Compound & Case & Theory & Remark & Δγ$_{GB}$ (specific resistance change from the clean GB) [fΩ m²] & RA [fΩ m²] & Mean reflection coefficient for electrons [%] & Landauer conductance divided by cross-sectional area [×10¹⁵ S/m²] \\
\hline
Al impurity in a Σ7 [$\bar{1}$11](321) symmetric tilt boundary of BCC Mo & substitutional (Mo replaced), solute loading 2.69 atoms per nm² & PBEsol + Landauer transport & the same calculation in r2SCAN missed its lab check on pure metals' clean boundaries; may not be converged & 0.277 & 1.02 & 55.6 & 0.5473 \\
Ru impurity at the fcc Cu Σ9 (221)[1$\bar{1}$0] symmetric tilt GB & substitutional (Cu replaced), solute loading 1.3 atoms per nm² & r²SCAN + Landauer transport & this method missed its lab check on pure metals' clean boundaries; the solute hardly binds there; the solute's site lies off the boundary plane; may not be converged & 0.173 & 0.422 & 32.5 & 0.7691 \\
N guest atoms at the symmetric (10$\bar{1}$3)[1$\bar{2}$10] tilt boundary of hcp Ru & interstitial dopant, areal concentration 2.25×10¹⁸ m⁻² & PBEsol + Landauer transport & the same calculation in r2SCAN missed its lab check on pure metals' clean boundaries; may not be converged & 0.069 & 0.389 & 40.5 & 1.040 \\